Task: estimate the r2SCAN molecular dynamics result for the recoil ejection of SiO from the surface of β-Si3N4(10-10), initially bare, with 2 N replaced by 3 O at 3.0 per nm² (SiO (bridging ligands included) given a 13.9 eV kick normal to and out of the surface, 2 Si-N, 1 Si-O and 1 O-Si bonds to the surface, Si lying 0.88 Å below the top atom, 1.32 nm² lateral cell, 0 K, one MD run, desorbing fragment = kicked atoms with retained ligands, minus any that broke loose).
Answer: inward force on the departing fragment at 118.66 fs -5.27 eV/Å

Q: What does r2SCAN molecular dynamics give for the recoil ejection of HfCl from the surface of amorphous HfO2 slab, bare before O was replaced by 2 Cl at 2.5 per nm² (HfCl (bridging ligands included) given a 19.79 eV kick normal to and out of the surface, 3 Hf-O, 3 Hf-Cl and 1 Cl-Hf bonds to the surface, Hf lying 3.63 Å below the top atom, 1.19 nm² lateral cell, 0 K, one MD run, desorbing fragment = kicked atoms with retained ligands, minus any that broke loose) (remark: may be off, as the trajectory didn't conserve energy well; a learned potential made the glass)?
A: The inward force on the departing fragment at 13.94 fs is 7.40 eV/Å, the inward force on the departing fragment at 25.82 fs is 7.67 eV/Å, the inward force on the departing fragment at 40.99 fs is 5.75 eV/Å, the inward force on the departing fragment at 58.67 fs is 4.08 eV/Å, the inward force on the departing fragment at 79.24 fs is 3.68 eV/Å and the inward force on the departing fragment at 103.26 fs is 2.97 eV/Å.

Q: What does r2SCAN molecular dynamics give for the recoil ejection of WO from the surface of initially bare W(110), then modified (added O: 3.5 per nm²) (kick along the outward normal to the group WO as a whole with ligands that it shared with its neighbours, which has 10 W-W and 2 O-W bonds to the surface and whose W lies 1.15 Å below the highest atom, 0.85 nm² cell at 0 K, one trajectory after a recoil of 11.77 eV, the departing fragment being the kicked atoms with any ligands that hung on them, less any that have broken away)?
A: The inward force on the departing fragment at 195.16 fs is 2.04 eV/Å, the inward force on the departing fragment at 267.15 fs is 1.93 eV/Å and the inward force on the departing fragment at 363.15 fs is 0.81 eV/Å.